Computed values

| Crystal | Symmetry | System | Functional | Remark | Result |
|---|---|---|---|---|---|
| p(2×2) asymmetric-dimer reconstruction of clean Si(100) | - | C atom (bonded to 3 H and N; one of 4 alike) of intact adsorbed Zr(NEtMe)4, adsorbed at a surface density of 0.42 × 10¹⁴ per cm² | r²SCAN on r²SCAN+rVV10 geometries | partly dissociated, with a bond stretched by over 18% | net Bader charge of the carbon atom in the ground state 0.36 e; Bader charge of C with the core hole (hole charge included) -0.79 e; ΔN_Bader of the adsorbate (core-hole state minus ground state, overestimates charge transfer) 0.28; CLS_max − CLS_min for C 1s over like atoms (initial state) 0.52 eV |
| clean (010) surface of β-Ga2O3 | - | C atom (in C2H5; bonded to 2 H and C, and to Ga of the surface) of reacted ZnEt2 (split into C2H5Zn (on Ga and O) and C2H5 (on Ga)), adsorbed at a surface density of 0.73 × 10¹⁴ per cm² | r²SCAN on r²SCAN+rVV10 geometries | the surface is metastable, as it has a lower form; other products may be lower | net Bader charge of the carbon atom in the ground state -0.33 e; Bader charge of C with the core hole (hole charge included) -1.18 e; ΔN_Bader of the adsorbate (core-hole state minus ground state, overestimates charge transfer) 0.41 |
| amorphous Al2O3 with 7.2 F per nm² | - | C atom (bonded to 3 H and Si; C-Si 1.87 Å) of intact adsorbed SiMe2(NMe2)2, coverage 0.90 per nm² | r²SCAN on r²SCAN+rVV10 geometries | one small patch, and a learned potential made the glass; the surface is metastable, as it has a lower form | net Bader charge of the carbon atom in the ground state -0.80 e; Bader charge of C with the core hole (hole charge included) -1.42 e; ΔN_Bader of the adsorbate (core-hole state minus ground state, overestimates charge transfer) 0.09 |
| bare Ru(0001) | - | C atom (bonded to H and 2 C, and to Ru of the surface; one of 4 alike) of intact adsorbed CpH, coverage 0.99 per nm² | r²SCAN on r²SCAN+rVV10 geometries | - | net Bader charge of the carbon atom in the ground state -0.09 e; Bader charge of C with the core hole (hole charge included) -1.14 e; ΔN_Bader of the adsorbate (core-hole state minus ground state, overestimates charge transfer) 0.81; CLS_max − CLS_min for C 1s over like atoms (initial state) 0.26 eV |
| 4H-carborundum | - | Ti_Si-V_C, 4H polytype, charge +2, on the C site with 4 Si at 1.88 to 1.90 Å and the Si site with 4 C at 1.88 to 1.89 Å, atom: C with 3 Si at 1.88 Å and 1 Ti at 2.00 Å, 2.0 Å from the defect | DFT (r2SCAN) | the vacancy's electrons may be shared out unevenly | net Bader charge on C in the ground state -2.43 e; C Bader charge variation ΔQ with respect to the perfect lattice 0.30 e |
| SiO2(101) (α-cristobalite, OSiMe3: 2.4 nm⁻², OH: 2.4 nm⁻²) | - | surface C atom (bonded to 3 H, and to S of the adsorbate; 1.8 Å below the adsorbate-free surface's top heavy atom) beside reacted SOCl2 (turned into CH3Cl2OS (with CH3 from the slab, on Si)), adsorbed at a surface density of 0.61 × 10¹⁴ per cm² | r²SCAN on r²SCAN+rVV10 geometries | one of several forms of this termination; other products may be lower | net Bader charge of the carbon atom in the ground state -0.16 e; Bader charge of C with the core hole (hole charge included) -1.15 e |
| hydroxylated hexagonal La2O3(0001) with a surface OH concentration of 10.0 × 10¹⁴ cm⁻² | - | C atom (in C7H12HfNO; bonded to 3 H and N; one of 2 alike) of the adsorbed product of the step O-Hf(C5H5)(NMe2)2* + H2O → O-Hf(C5H5)(NMe2)(OH)* + HNMe2 (earlier: HfCp(NMe2)3 binds at O-H and loses NMe2 as HNMe2), adsorbed at a surface density of 0.83 × 10¹⁴ per cm² | r²SCAN on r²SCAN+rVV10 geometries | one of several forms of this termination; the surface is metastable, as it has a lower form; the product may have lower forms | net Bader charge of the carbon atom in the ground state 0.37 e |
| pristine Cu2O (111) facet | - | C atom (in C8H21N2Si; bonded to 2 H, N and C; one of 4 alike) of reacted SiH2(NEt2)2 (split into C8H21N2Si (on Cu and O) and H (on Cu)), adsorbed at a surface density of 0.81 × 10¹⁴ per cm² | r²SCAN on r²SCAN+rVV10 geometries | another termination may be more stable; the surface is metastable, as it has a lower form; includes a rearrangement of the slab; other products may be lower | net Bader charge of the carbon atom in the ground state 0.39 e; Bader charge of C with the core hole (hole charge included) -0.72 e; ΔN_Bader of the adsorbate (core-hole state minus ground state, overestimates charge transfer) 0.18; CLS_max − CLS_min for C 1s over like atoms (initial state) 0.38 eV |
| p(2×2) asymmetric-dimer reconstruction of clean Ge(100) | - | C atom (in C9H17N2Zr; bonded to H, 2 C and Zr; one of 5 alike) of the adsorbed product of the step ZrCp(NMe2)3 → Zr(C5H5)(NMe2)2* + NMe2*, adsorbed at a surface density of 0.78 × 10¹⁴ per cm² | r²SCAN on r²SCAN+rVV10 geometries | the product may have lower forms | net Bader charge of the carbon atom in the ground state -0.13 e; CLS_max − CLS_min for C 1s over like atoms (initial state) 0.11 eV |
| hydroxylated (001) face of monoclinic-phase HfO2 bearing 7.6 bridging OH groups per square nanometer | - | C atom (in C8H25N4Sn; bonded to 3 H and N; one of 8 alike) of reacted Sn(NMe2)4 (turned into C8H25N4Sn (with H from the slab, on Hf and O)), adsorbed at a surface density of 0.95 × 10¹⁴ per cm² | r²SCAN on r²SCAN+rVV10 geometries | other products may be lower | net Bader charge of the carbon atom in the ground state 0.40 e; Bader charge of C with the core hole (hole charge included) -0.73 e; ΔN_Bader of the adsorbate (core-hole state minus ground state, overestimates charge transfer) 0.15; CLS_max − CLS_min for C 1s over like atoms (initial state) 1.02 eV |
| adsorbate-free Mo (110) facet | - | C atom (bonded to H, 2 C and Ru; one of 3 alike) of intact adsorbed (benzene)(1,3-cyclohexadiene)ruthenium, adsorbed at a surface density of 0.89 × 10¹⁴ per cm² | r²SCAN on r²SCAN+rVV10 geometries | partly dissociated, with a bond stretched by over 18% | net Bader charge of the carbon atom in the ground state -0.01 e; CLS_max − CLS_min for C 1s over like atoms (initial state) 0.29 eV |
| adsorbate-free W (110) facet | - | C atom (bonded to H, 2 C and Ru, and to W of the surface) of intact adsorbed (benzene)(1,3-cyclohexadiene)ruthenium, adsorbed at a surface density of 0.88 × 10¹⁴ per cm² | r²SCAN on r²SCAN+rVV10 geometries | partly dissociated, with a bond stretched by over 18% | net Bader charge of the carbon atom in the ground state -0.32 e; Bader charge of C with the core hole (hole charge included) -1.18 e; ΔN_Bader of the adsorbate (core-hole state minus ground state, overestimates charge transfer) 0.89 |
| bare Cu(111) | - | C atom (bonded to 3 H and In; one of 2 alike) of intact adsorbed (3-dimethylaminopropyl)dimethylindium, coverage 1.14 per nm² | r²SCAN on r²SCAN+rVV10 geometries | partly dissociated, with a bond stretched by over 18%; at best metastable, as a reacted form is lower | net Bader charge of the carbon atom in the ground state -0.36 e; Bader charge of C with the core hole (hole charge included) -1.20 e; ΔN_Bader of the adsorbate (core-hole state minus ground state, overestimates charge transfer) 0.54 |
| TaSi2 | P6222 | C migration by the interstitial mechanism, at the highest saddle for diffusion in three dimensions, C next to 2 Si and 2 Ta | DFT (r2SCAN) | - | Bader charge on C -2.04 e; carbon atomic volume V from Bader partitioning 11.4 Å3 |
| β-Si3N4(0001) termination carrying 6.0 OH + 6.0 NH per nm² | - | C atom (in C2H5Zn; bonded to 2 H, C and Zn) of the adsorbed product of the step O-H* + ZnEt2 → O-ZnEt* + C2H6, adsorbed at a surface density of 0.67 × 10¹⁴ per cm² | r²SCAN on r²SCAN+rVV10 geometries | the surface is metastable, as it has a lower form; the product may have lower forms | net Bader charge of the carbon atom in the ground state -0.27 e; Bader charge of C with the core hole (hole charge included) -1.13 e; ΔN_Bader of the adsorbate (core-hole state minus ground state, overestimates charge transfer) 0.16 |
| clean (101) face of TiO2 in the anatase structure | - | C atom (bonded to H and 2 C; one of 3 alike) of intact adsorbed pyridine, adsorbed at a surface density of 0.86 × 10¹⁴ per cm² | r²SCAN on r²SCAN+rVV10 geometries | - | net Bader charge of the carbon atom in the ground state 0.08 e; Bader charge of C with the core hole (hole charge included) -1.23 e; ΔN_Bader of the adsorbate (core-hole state minus ground state, overestimates charge transfer) 0.11; CLS_max − CLS_min for C 1s over like atoms (initial state) 0.35 eV |
| hydroxylated monoclinic ZrO2(001), with 7.5 bridging OH per nm² | - | C atom (in C9H24N3Zr; bonded to 3 H and C; one of 3 alike) of the adsorbed product of the step O-H* + Zr(NEtMe)4 → O-Zr(NEtMe)3* + HNEtMe, coverage 0.93 per nm² | r²SCAN on r²SCAN+rVV10 geometries | the product may have lower forms | net Bader charge of the carbon atom in the ground state -0.02 e; Bader charge of C with the core hole (hole charge included) -1.14 e; ΔN_Bader of the adsorbate (core-hole state minus ground state, overestimates charge transfer) 0.14; CLS_max − CLS_min for C 1s over like atoms (initial state) 0.19 eV |
| bare Pnma-NiSi(010) (shortest cell edge along b) | - | C atom (bonded to 3 H and N; one of 4 alike) of intact adsorbed Hf(NEtMe)4, adsorbed at a surface density of 0.44 × 10¹⁴ per cm² | r²SCAN on r²SCAN+rVV10 geometries | the thin slab distorts; the surface is metastable, as it has a lower form; a charge-transfer final state, so the main line may lie higher | Bader charge of C with the core hole (hole charge included) -0.77 e; ΔN_Bader of the adsorbate (core-hole state minus ground state, overestimates charge transfer) 0.54 |
| adsorbate-free Ir (111) facet | - | C atom (in C4H12N2Si; bonded to 3 H and N; one of 4 alike) of reacted SiH2(NMe2)2 (split into C4H12N2Si (on Ir) and 2 × H (on Ir)), adsorbed at a surface density of 0.98 × 10¹⁴ per cm² | r²SCAN on r²SCAN+rVV10 geometries | other products may be lower | net Bader charge of the carbon atom in the ground state 0.36 e; CLS_max − CLS_min for C 1s over like atoms (initial state) 0.48 eV |
| amorphous InGaZnO4 with a surface OH density of 6.9 nm⁻² | - | C atom (in C6H17HfN2O; bonded to 2 H, N and C; C-N 1.46 Å, C-C 1.53 Å) of the adsorbed product of the step O-Hf(NEtMe)3* + H2O → O-Hf(NEtMe)2(OH)* + HNEtMe (earlier: Hf(NEtMe)4 binds at O-H and loses NEtMe as HNEtMe), adsorbed at a surface density of 0.86 × 10¹⁴ per cm² | r²SCAN on r²SCAN+rVV10 geometries | one small patch, and a learned potential made the glass; the surface is metastable, as it has a lower form; the product may have lower forms | net Bader charge of the carbon atom in the ground state 0.42 e; Bader charge of C with the core hole (hole charge included) -0.70 e; ΔN_Bader of the adsorbate (core-hole state minus ground state, overestimates charge transfer) 0.14 |